We ran LDA on AlAuCuZr (F-43m) and found that its density of states within about 0.2 eV of the Fermi level is 0.343 states/eV per atom and its mean Fermi velocity is 6.499 10⁵ m/s.
When SiY2Zn (Amm2) (fixed Y2ZnAl cell) is calculated with HSE12, the density of states within about 0.2 eV of the Fermi level is 0.739 states/eV per atom and the mean Fermi velocity is 3.307 10⁵ m/s.
We ran GGA-PBEsol on PdRh2Ga3 (P4/mmm) and found that its density of states within about 0.2 eV of the Fermi level is 0.373 states/eV per atom, its Drude plasma energy (mean over directions) is 5.067 eV, its Drude plasma energy (in the basal plane) is 4.535 eV, its Drude plasma energy (along c) is 5.990 eV, its resistivity times mean free path, ρλ (mean over directions) is 13.99 10⁻¹⁶ Ω m² and its resistivity times mean free path, ρλ (in the basal plane) is 16.45 10⁻¹⁶ Ω m².
We ran HISS on Zr2CdN (Cmcm) and found that its density of states within about 0.2 eV of the Fermi level is 0.315 states/eV per atom.
We ran r²SCAN on Sc2FeCuCo4C2 (I4/mmm) (at 8 GPa) and found that its density of states within about 0.2 eV of the Fermi level is 0.542 states/eV per atom.
We ran r2SCAN+rVV10 on Co3Zn (P-6m2) and found that its density of states within about 0.2 eV of the Fermi level is 0.818 states/eV per atom, its mean Fermi velocity is 2.847 10⁵ m/s, its spin polarisation near the Fermi level is -65.06 % and its largest spin moment on one atom is 1.909 μB.
We ran HSEsol on GeNiZr2 (P2_1/m) and found that its density of states within about 0.2 eV of the Fermi level is 0.629 states/eV per atom.
When CaCo2Zr (P4/mmm) is calculated with GGA-PBEsol, the density of states within about 0.2 eV of the Fermi level is 0.623 states/eV per atom, the mean Fermi velocity is 2.733 10⁵ m/s, the spin polarisation near the Fermi level is 6.93 % and the largest spin moment on one atom is 0.292 μB.
We ran GGA-PBEsol on Ca3La2 (R-3m) (2 GPa) and found that its density of states within about 0.2 eV of the Fermi level is 1.393 states/eV per atom.
We ran HSE12s on PbSiSnSr2 (Pm) and found that its density of states within about 0.2 eV of the Fermi level is 0.314 states/eV per atom.
When CrFe4Pd (F-43m) is calculated with GGA-PBEsol (remark: doubtful), the density of states within about 0.2 eV of the Fermi level is 0.757 states/eV per atom, the spin polarisation near the Fermi level is -10.41 % and the largest spin moment on one atom is 2.277 μB.
When Ge3S3SeTe2 (P31m) is calculated with r2SCAN+D3(BJ)-ATM, the density of states within about 0.2 eV of the Fermi level is 0.464 states/eV per atom.